Compound  Space group  System  Functional  Result
tetragonal Ag2CuSbS4  I-42m  (102) face  r²SCAN+rVV10  electron work function 5.67 eV
CdAlBiTe  R3m  -  evGW0  calculated band gap 0.85 eV
MgSnAsP  I212121  Sn on Mg's site  the study of a defect (r²SCAN, against HSE06's band edges, with one trapped carrier's self-interaction removed)  defect formation energy at mid-gap under the most favorable growth conditions 0.44 eV
Ta4ReAs4  I4/m  (310) surface  r2SCAN meta-GGA  E_surf 1.32 J/m2
orthorhombic Rh6AgGa5 intermetallic  Cmmm  -  r2SCAN meta-GGA  ΔE_f -0.61 eV atom⁻¹
triclinic Cd3O2(SO4)  P-1  -  r2SCAN meta-GGA  ΔE_f -1.42 eV atom⁻¹
La2MgGeO6  R-3  (11-20) surface  HSE06, as a correction to r²SCAN  HSE06 electron affinity 1.27 eV; ionization energy I from DFT-HSE06 7.38 eV
orthorhombic BaGe2O5  Cmce  N_Ge defect  the study of a defect in HSE06 (with r²SCAN's lattice and size correction)  donor ionisation energy E_C − E_D calculated with HSE06 1.32 eV; HSE06 defect acceptor level above the VBM 2.64 eV; min(E_T − E_V, E_C − E_T) for the deepest defect level in HSE06 1.32 eV